Calculated properties

## β-Si3N4, Hf_Si defect
HSE06 results
distance from the Hf atom to its nearest neighbour, N (charge -4): 1.92 Å
displacement of the Hf atom from the lattice site (charge -4): 0.60 Å

## monoclinic yttrium aluminum nitride (YAl3N4) (Cm), Hf_Al defect, ordered-alloy cell, site 2a, N coordination number 4, mean interatomic distance to these N atoms 1.95 Å
DD-RSH-CAM results
distance from the Hf atom to its nearest neighbour, N (charge +1): 2.01 Å
displacement of the Hf atom from the lattice site (charge +1): 0.16 Å
distance from the Hf atom to its nearest neighbour, N (charge 0): 2.05 Å
displacement of the Hf atom from the lattice site (charge 0): 0.17 Å